First-principles data

compound; symmetry; case; method; remark; result
platinum dialuminide; Fm-3m; Al-site Be, chemical-potential range limited by precipitation of the pure elements or by vacancies forming spontaneously, without other compounds as competing phases; optB86b-vdW on r2SCAN geometries; not checked against measurements; "heat of solution of bulk beryllium at the Pt-rich limit -0.14 eV; heat of solution of bulk beryllium at the Al-rich limit 1.18 eV"
Ni2Al3; P-3m1; B trapped at a vacancy of Ni, B next to 8 Al and 3 Ni, including the vacancy's formation, B taken from α-rhombohedral B, removed Ni referred to the pure element; r2SCAN+rVV10 on rescaled r2SCAN geometries; not checked against measurements; dissolution energy neglecting zero-point vibrations 2.48 eV
dinickel silicide; Pnma; Ni-site Ag, most favorable crystallographically distinct site; RPBE on r2SCAN geometries; not checked against measurements; dissolution energy of Ag with elemental bulk Ag and Ni as reference states 1.89 eV
Zn interstitial in a-Ru70Ta30; -; atom relaxed after insertion at the largest voids, unweighted mean over sites; RPBE on r2SCAN geometries; "not checked against measurements; a learned potential made the glass"; incorporation energy with respect to bulk Zn 0.18 eV
palladium silicide; P-62m; interstitial Ta atom; r²SCAN; not checked against measurements; E_sol(Ta) vs. bulk Ta 1.41 eV
diniobium nitride; P-31m; Nb-site Zr; optB86b-vdW on r2SCAN geometries; not checked against measurements; dissolution energy of Zr with elemental bulk Zr and Nb as reference states -0.55 eV
interstitial Ir atom in densified a-SiO2; -; q = +1, midgap Fermi level, mean over the most stable site in each supercell; DD-PBE0 on r2SCAN geometries; "not checked against measurements; the glass is a bond-switching model"; solution energy with a gas-phase Ir atom as reference -1.07 eV
AlTiN2; I4_1/amd; interstitial Re atom, atomically ordered alloy; optB86b-vdW on r2SCAN geometries; not checked against measurements; E_sol(Re) vs. bulk Re 10.82 eV
purple plague; Fm-3m; Al-site W, chemical-potential range limited by precipitation of the pure elements or by vacancies forming spontaneously, without other compounds as competing phases; r²SCAN; not checked against measurements; "heat of solution of bulk tungsten at the Au-rich limit 2.58 eV; heat of solution of bulk tungsten at the Al-rich limit 3.30 eV"
La2Si2O7 (amorphous); -; one H2 molecule, deepest energy well in a single cell, centered 2.59 Å from the closest atom of the undisturbed matrix, with a closest contact of 2.36 Å between H and O; r2SCAN on r2SCAN+rVV10 geometries; "not checked against measurements; a learned potential made the glass"; solution energy E_sol (gas-phase reference, negative = bound) 0.03 eV
silver; Fm-3m; Ni on a lattice site; r²SCAN; not checked against measurements; E_sol(Ni) vs. bulk Ni 0.90 eV
one excess Zr atom in hydrogenated a-SiN at 20 at.% H; -; q = +3, midgap Fermi level, mean over the most stable site in each supercell; r2SCAN+rVV10 on r2SCAN geometries; "not checked against measurements; the glass is a bond-switching model"; "incorporation energy with respect to bulk Zr 2.04 eV; solution energy with a gas-phase Zr atom as reference -3.92 eV"
Ge interstitial in a-ZrO2; -; q = +1, midgap Fermi level, mean over the most stable site in each supercell; PBEsol on r2SCAN geometries; "not checked against measurements; a learned potential made the glass; charge or spin leaves the guest in some cells"; "incorporation energy with respect to bulk Ge 1.09 eV; solution energy with a gas-phase Ge atom as reference -3.06 eV"
iridium oxide; P4_2/mnm; bound N–vacancy pair, with the vacancy on the O site,, N adjacent to 3 Ir and 1 O, including the cost of creating the O vacancy, relative to gas-phase N2 and pure oxygen; PBEsol on rescaled r2SCAN geometries; not checked against measurements; "dissolution energy neglecting zero-point vibrations 1.72 eV; heat of solution with the ZPE correction calculated in r2SCAN 1.77 eV"
an extra Rh atom in amorphous Si4O5N2; -; charge +3, Fermi level at mid-gap, mean over cells' lowest sites; DD-PBE0 on r2SCAN geometries; "not checked against measurements; a learned potential made the glass"; solution energy with a gas-phase Rh atom as reference 3.73 eV
molybdenum disilicide; I4/mmm; interstitial Fe atom; optB86b-vdW on r2SCAN geometries; "not checked against measurements; may not be converged with the cell's size"; E_sol(Fe) vs. bulk Fe 3.16 eV
niobium diboride; P6/mmm; interstitial Ti atom; PBEsol on r2SCAN geometries; "not checked against measurements; it pushes an atom of B off its site"; E_sol(Ti) vs. bulk Ti 9.42 eV
trinickel silicide; Pm-3m; bound Br–vacancy pair, with the vacancy on the Si site,, Br coordinated by 12 Ni, vacancy formation energy included, Br from HBr releasing H2, removed Si referenced to elemental Si; r²SCAN; not checked against measurements; "dissolution energy neglecting zero-point vibrations 5.38 eV; ZPE-corrected solution energy 5.37 eV"
As2Se3 (amorphous); -; one CO2 molecule, deepest energy well in a single cell, centered 3.07 Å from the closest atom of the undisturbed matrix, with a closest contact of 3.29 Å between O and Se; PBE0-D3(BJ) on r2SCAN+rVV10 geometries; "not checked against measurements; a learned potential made the glass"; solution energy E_sol (gas-phase reference, negative = bound) -0.39 eV
vanadium aluminum carbide; P6_3/mmc; vanadium-site Nb; optB86b-vdW on r2SCAN geometries; not checked against measurements; dissolution energy of Nb with elemental bulk Nb and V as reference states 0.30 eV
AlTi2N; P6_3/mmc; Al-site Ag; r²SCAN; not checked against measurements; dissolution energy of Ag with elemental bulk Ag and Al as reference states 1.23 eV
an extra Y atom in hydrogenated amorphous silicon carbonitride (SiCN:H) with 21% H; -; charge 0, mean over cells' lowest sites; HSE06 on r2SCAN geometries; "not checked against measurements; the glass is a bond-switching model; the guest binds to a flaw of the glass in some cells; the glass settled further in some cells"; solution energy with a gas-phase Y atom as reference -5.22 eV
isolated Co atom dissolved in a-SiOₓ of composition x = 1.5; -; q = +2, midgap Fermi level, mean over the most stable site in each supercell; HSE06 on r2SCAN geometries; "not checked against measurements; the glass is a bond-switching model; this method may prefer other sites"; solution energy with a gas-phase Co atom as reference 1.12 eV
titanium monosilicide; Pnma; Si-site Mg, chemical-potential range limited by precipitation of the pure elements or by vacancies forming spontaneously, without other compounds as competing phases; optB86b-vdW on r2SCAN geometries; not checked against measurements; "heat of solution of bulk magnesium at the Ti-rich limit 1.07 eV; heat of solution of bulk magnesium at the Si-rich limit 2.62 eV"
NbN; P-6m2; Cr on Nb's site; optB86b-vdW on r2SCAN geometries; not checked against measurements; dissolution energy of Cr with elemental bulk Cr and Nb as reference states 1.87 eV
Ti2AlC; P63/mmc; Rh on Al's site; r²SCAN; not checked against measurements; dissolution energy of Rh with elemental bulk Rh and Al as reference states 0.61 eV
interstitial Ta solute atom in hydrogenated amorphous silicon carbonitride SiCN:H (39% H); -; q = +3, midgap Fermi level, mean over the most stable site in each supercell; r2SCAN+rVV10 on r2SCAN geometries; "not checked against measurements; the glass is a bond-switching model; an electronic state is unsure; the glass settled further in some cells"; "incorporation energy with respect to bulk Ta 5.86 eV; solution energy with a gas-phase Ta atom as reference -2.44 eV"
titanium disilicide; Cmcm; interstitial Br atom, lowest-energy site, Br kicks out Si and occupies its site, Br coordinated by 6 Ti and 7 Si, host Si displaced off-lattice, Br referenced to gas-phase Br2; PBEsol on rescaled r2SCAN geometries; "not checked against measurements; the lowest interstitial has a host atom off its site, which may take a high barrier to reach"; "dissolution energy neglecting zero-point vibrations 7.19 eV; heat of solution with the ZPE correction calculated in r2SCAN 7.21 eV"
molybdenum monocarbide; P-6m2; Mo-site Ge, chemical-potential range limited by precipitation of the pure elements or by vacancies forming spontaneously, without other compounds as competing phases; optB86b-vdW on r2SCAN geometries; not checked against measurements; "heat of solution of bulk germanium at the Mo-rich limit 5.03 eV; heat of solution of bulk germanium at the C-rich limit 4.58 eV"
niobium disilicide; P6_222; Si-site Fe; RPBE on r2SCAN geometries; not checked against measurements; dissolution energy of Fe with elemental bulk Fe and Si as reference states 1.41 eV
tantalum; Im-3m; interstitial Rh atom; optB86b-vdW on r2SCAN geometries; not checked against measurements; E_sol(Rh) vs. bulk Rh 2.96 eV
Ru2Al3; I4/mmm; Br trapped at a vacancy of Al, the lowest of the inequivalent Al sites, Br next to 5 Ru and 5 Al, including the vacancy's formation, Br taken from HBr with release of H2, removed Al referred to the pure element; r2SCAN+rVV10 on rescaled r2SCAN geometries; not checked against measurements; "dissolution energy neglecting zero-point vibrations 3.83 eV; heat of solution with the ZPE correction calculated in r2SCAN 3.84 eV"